{"compound": "CdMg2S4Zn", "space_group": "No. 12", "method": "MACE-MPA-0+D3(BJ) (machine-learned potential)", "E_f [eV/atom]": -1.08}
{"compound": "CsCl-type AgLi", "method": "PBE", "E_f [eV/atom]": -0.23}
{"compound": "CdPb3Te4", "space_group": "No. 12", "method": "PBEsol", "E_f [eV/atom]": -0.34}
{"compound": "HgInNaSr", "space_group": "No. 123", "system": "2 + 2 superlattice", "method": "r2SCAN+SOC", "remark": "doubtful: it includes the strain energy of another functional's geometry", "E_f [eV/atom]": -0.40}
{"compound": "ordered TaGe0.25Si1.75", "space_group": "No. 44", "method": "PBEsol", "E_f [eV/atom]": -0.47}
{"compound": "HfS8SiTi2", "space_group": "No. 51", "system": "2 + 2 superlattice", "method": "PW91", "remark": "doubtful: it includes the strain energy of another functional's geometry", "E_f [eV/atom]": -1.11}
{"compound": "Li2NbO6Ta", "space_group": "No. 146", "method": "r2SCAN", "remark": "doubtful: it includes the strain energy of another functional's geometry", "E_f [eV/atom]": -2.84}
{"compound": "NiPt2", "space_group": "Fm-3m", "method": "LAK", "remark": "doubtful: it includes the strain energy of another functional's geometry", "E_f [eV/atom]": 0.05}
{"compound": "CdHgSeTe", "space_group": "No. 160", "method": "PBE", "E_f [eV/atom]": -0.36}
{"compound": "CoGe4Ni", "space_group": "No. 166", "method": "MACE-MPA-0 (machine-learned potential)", "E_f [eV/atom]": -0.17}
{"compound": "Al2CsF8K", "space_group": "No. 115", "system": "2 + 2 superlattice", "method": "PET-MAD-S 1.6 (machine-learned potential)", "E_f [eV/atom]": -3.54}
{"compound": "Sc2AlN3", "space_group": "I4/mmm", "method": "SevenNet-0 (machine-learned potential)", "E_f [eV/atom]": -1.63}
{"compound": "GeMoSi", "space_group": "No. 107", "method": "TPSS", "remark": "doubtful: it includes the strain energy of another functional's geometry", "E_f [eV/atom]": -0.37}
{"compound": "CsRbSnCl6", "space_group": "R-3m", "system": "2 + 2 superlattice", "method": "PET-OMat-S (machine-learned potential)", "E_f [eV/atom]": -1.70}
{"compound": "ordered Sn0.5Ge0.5Se2", "space_group": "No. 82", "method": "PBE", "E_f [eV/atom]": -0.28}
{"compound": "CdHg2S4Zn", "space_group": "No. 6", "system": "1 + 1 superlattice", "method": "PBE", "remark": "doubtful: it includes the strain energy of another functional's geometry", "E_f [eV/atom]": -0.43}
{"compound": "Hg4SSe2Te", "space_group": "No. 156", "system": "1 + 1 superlattice", "method": "MACE-MPA-0 (machine-learned potential)", "E_f [eV/atom]": -0.17}
{"compound": "InN3Sc2", "space_group": "No. 71", "method": "WC", "remark": "doubtful: it includes the strain energy of another functional's geometry", "E_f [eV/atom]": -1.52}
{"compound": "IPPbSr", "system": "ultrathin sheet", "method": "PET-MAD-S 1.6 (machine-learned potential)", "remark": "doubtful: it includes the strain energy of another functional's geometry", "E_f [eV/atom]": -1.11}
{"compound": "ReVZr", "space_group": "No. 74", "method": "PBE", "remark": "doubtful: it includes the strain energy of another functional's geometry", "E_f [eV/atom]": -0.36}
{"compound": "AsGaIn2PSb", "space_group": "No. 6", "system": "1 + 1 superlattice", "method": "PBE", "remark": "doubtful: it includes the strain energy of another functional's geometry", "E_f [eV/atom]": -0.16}
{"compound": "Al2As2BiIn2Sb", "space_group": "No. 25", "system": "2 + 2 superlattice", "method": "rSCAN", "remark": "doubtful: it includes the strain energy of another functional's geometry", "E_f [eV/atom]": -0.27}
{"compound": "Se2Sr", "space_group": "No. 139", "method": "MACE-MPA-0 (machine-learned potential)", "E_f [eV/atom]": -1.23}
{"compound": "Se8Sn2WZr", "space_group": "No. 12", "method": "r2SCAN", "E_f [eV/atom]": -0.63}